First-principles data

HfTi₂TaN₄ (space group Pmm2, #25), neutral hafnium vacancy defect (Vac_{Hf}), 32-atom cell; r²SCAN; mean outward relaxation of the nearest neighbours around the defect 0.066 Å; maximum host-atom displacement 0.084 Å
scheelite-type HfGeO₄, substitutional ruthenium impurity at the hafnium site (Ru_{Hf}), 25% Ru; r²SCAN (remark: doubtful: differences from other cells or methods may come from unequal k-meshes, smearings or other settings); maximum spin magnetic moment on a single atom 1.345 μB
SrPdGe₃ (space group I4mm, #107), substitutional gold impurity at the palladium site (Au_{Pd}), 1 in 5; HSE; ΔE_sub 0.99 eV
CdH₂F₄ (space group Fddd, #70); TPSSh; calculated band gap 6.22 eV
Rb2Ag2ZrSe2Te2 (space group C2), Ba substituting for Rb, 1 in 8; DD-r2SCANH; calculated widest DOS gap near the Fermi level EF 1.948 eV; maximum spin magnetic moment on a single atom 0.334 μB
In3Al3PAs5 (space group P1), N substituting for P, 1 in 4; DD-RSH-CAM; calculated widest DOS gap near the Fermi level EF 1.064 eV; calculated HOMO-LUMO energy gap ΔEHL 1.064 eV
Ac₂Cu₂O₅(001) surface (space group C2/m, #12), 9.8 Å film; r²SCAN; electronic DOS in a window of about ±0.2 eV centered on the Fermi energy 0.205 states/eV per atom
BaCaZnAs₂(010) surface (space group Cmc2₁, #36), 8.5 Å film; mBEEF; electron affinity 1.70 eV
VMo4 (space group C2/m), (010) surface, 4.4 Å film; HSEsol+SOC; E_vac − EF 4.63 eV
Au8CuIn2 (space group Immm), (001) surface, 5.9 Å film; HISS; E_vac − EF 4.69 eV
ordered PbSe₀.₅Te₀.₅(101) surface (space group I4₁/amd, #141), 11.2 Å film; GGA-PBEsol; surface energy per unit area 0.29 J/m²
Mg3HfAu4 (space group P4/mmm), Li substituting for Mg (site 1 of 2), 1 in 12; r²SCAN; electronic DOS in a window of about ±0.4 eV centered on the Fermi energy 0.440 states/eV per atom
ScPdSi(112̄0) surface (space group P6̄m2, #187), 8.4 Å film; GGA-PBEsol; electronic DOS in a window of about ±0.2 eV centered on the Fermi energy 0.461 states/eV per atom
Co₃Ag(112̄0) surface (space group P6̄m2, #187), 3.9 Å film; GGA-PBEsol; electronic DOS in a window of about ±0.2 eV centered on the Fermi energy 0.951 states/eV per atom; near-EF spin polarization -66.24 %; maximum spin magnetic moment on a single atom 1.942 μB
AgAu₅Zn₃Ga₆ (space group C2/m, #12), far pair; r²SCAN; electronic DOS in a window of about ±0.4 eV centered on the Fermi energy 0.346 states/eV per atom; pair interaction energy E_int (negative values indicate attraction) -0.007 eV
ordered Cs₀.₅Rb₀.₅CuF₃ (space group I422, #97); HSE; Voigt–Reuss–Hill shear modulus 18.98 GPa; modulus of elasticity (Hill average) 47.15 GPa; highest phonon frequency at q = 0 for the cell used in the calculation 531.3 cm-1; ΔE_mix vs. I4/mcm CsCuF₃ and I4/mcm RbCuF₃ 6.141 meV atom⁻¹; Poisson's ratio from the Hill-averaged bulk and shear moduli 0.242; polycrystalline longitudinal elastic wave velocity vl 3.458 km/s
LaCuGa (space group P31m, #157), neutral copper vacancy defect (Vac_{Cu}) (next to 3 Ga and 6 La), 27-atom cell, from the pure elements; GGA-PBEsol; E_f 0.29 eV
Pd8GaGe2 (space group Immm), Cd substituting for Pd (next to 2 Ga, 2 Ge and 7 Pd), 4.17% Cd; r2SCAN+rVV10; electronic DOS in a window of about ±0.4 eV centered on the Fermi energy 0.297 states/eV per atom
TeS₂ (space group C2, #5), 2D sheet, 1 layer; DFT-LDA; electron affinity 4.21 eV
BaMo2F8 (space group Immm); r2SCAN+D3(BJ) (remark: not the ground state; doubtful); reciprocal of the direction-averaged inverse hole effective mass 2.741 m₀
IrCoNi₂Al₄(100) surface (space group I4mm, #107), 8.0 Å film; r²SCAN; calculated band gap 0.00 eV
Th3P4-type La₃Te₄, neutral argon interstitial (Arᵢ), 28-atom cell; HSE; electronic DOS in a window of about ±0.4 eV centered on the Fermi energy 0.504 states/eV per atom
TaMo₂Se₆ (space group Cm, #8); rev-vdW-DF2; electronic DOS in a window of about ±0.4 eV centered on the Fermi energy 0.386 states/eV per atom
Mn₃Fe₄(112̄0) surface (space group R3m, #160), 6.1 Å film; r²SCAN (remark: not the ground state); E_vac − EF 3.73 eV
Ge2Si3C3 (space group Pm), B substituting for Ge (site 2 of 2), 1 in 8; GFN1-xTB (tight binding); electronic DOS in a window of about ±0.4 eV centered on the Fermi energy 0.083 states/eV per atom
Hf₃AlN₂ (space group P6₃/mmc, #194), neutral hafnium on the aluminum site (Hf_{Al}), 48-atom cell; r²SCAN; electronic DOS in a window of about ±0.4 eV centered on the Fermi energy 0.297 states/eV per atom
NbRu3 (space group I4/mmm), (100) surface, 5.8 Å film; HSE03; E_vac − EF 4.53 eV
Nb₂MoSi₂ (space group P4/mbm, #127), substitutional chromium impurity at the molybdenum site (Cr_{Mo}), 1 in 6; AM05 (remark: doubtful); total spin moment ms of the cell 1.472 μB
CsKNiC₄N₄ (space group C2/c, #15), neutral nitrogen vacancy defect (Vac_{N}) (site 1 of 2), 44-atom cell; DFT-LDA; calculated HOMO-LUMO energy gap ΔEHL 0.882 eV
PuGe₃(111) surface (space group Pm3̄m, #221), 4.8 Å film; GGA-PBEsol (remark: not the ground state; doubtful); electronic DOS in a window of about ±0.2 eV centered on the Fermi energy 1.959 states/eV per atom
Co₃IrAl₄ (space group Pmmm, #47); PBEsol+SOC; electronic DOS in a window of about ±0.4 eV centered on the Fermi energy 0.446 states/eV per atom
Y₃Si₂ (space group P4/mbm, #127); PET-OMat-S (machine-learned potential); elastic modulus C44 61.09 GPa; Poisson's ratio from the Hill-averaged bulk and shear moduli 0.262